compound  case  method  remark  result
O diffusion into the Al-terminated θ-CuAl2(001) surface  O coverage 1.4 atoms/nm², from the most stable surface site to the most stable subsurface site up to 2.15 Å deep  r2SCAN+rVV10 on rescaled rev-vdW-DF2 geometries  not checked against measurements  Ea (overall, without ZPE) 2.02 eV
the gas-phase dissociative electron attachment e⁻ + GeMe(NMe2) → Ge(NMe2) + CH3⁻  -  CCSD(T)//ωB97X-D3(BJ)  not checked against measurements  0 K thermochemical threshold energy 2.67 eV
reaction Ir(EtCp)(chd)* + O* → Ir(EtCp)* + cyclo[CH(O)CHCH2CH2CHCH]* on Ir(211)  chd: 1,3-cyclohexadiene  rev-vdW-DF2  this method missed its lab check; the path may rise further; the barrier may be too low, as DFT didn't follow the whole path; a much lower path may exist; only an estimate, as no saddle converged  activation energy relative to the separately adsorbed reactants 2.74 eV
monoclinic HfO2  boron in an interstitial position (B_i), spin-polarized, total moment 0 μB at charge state -1 and 1 μB at charge state -2  DD-r2SCAN  a lower electronic state was found; one charge is never the lowest (negative U); from an extrapolated curve; such barriers missed their lab check, and real ones can be far lower  classical barrier to electron trapping by the defect in charge state -1, from configuration-coordinate curves 0.04 eV; Marcus electron-capture barrier, q = -1 0.04 eV
gas-phase reaction MoO2Et2 → MoO2Et + Et  -  PBE0-D3(BJ)  -  reaction enthalpy for bond cleavage at 298 K 253.8 kJ/mol; reaction entropy change at 298 K, 1 bar 178 J/(mol K)
a parallel bilayer of WSi2N4 in AbBcBbA BcCaCcB stacking  sites lettered from the bottom, anions in capitals, in an applied vertical field D/ε0, positive upward, atoms held fixed  r2SCAN+rVV10  not checked against measurements  calculated bandgap at an external field of 2 V/nm 1.922 eV
gas-phase reaction WCl5 + cyclo[NHSiH2NHSiH2] → W(cyclo[NSiH2NHSiH2])Cl4 + HCl  second reactant: a molecular model of a silazane ring of two Si; surface modeled: silicon nitride  PBE0-D3(BJ)//ωB97X-D3(BJ)  not checked against measurements; a structure keeps a stray imaginary mode; strong spin-orbit coupling is left out  enthalpy change from reactants to products at 298 K -45.9 kJ/mol
interstitial S inside the layer in free-standing monolayer 2H-MoS2  -  HSE06  the same atoms are lower as another defect; such sites, shapes and spins missed their lab check  total magnetic moment (spin only) in charge state +2 0.0 μ_B; total magnetic moment (spin only) in charge state +1 1 μ_B; total magnetic moment (spin only) in charge state 0 0.0 μ_B; total magnetic moment (spin only) in charge state -2 2 μ_B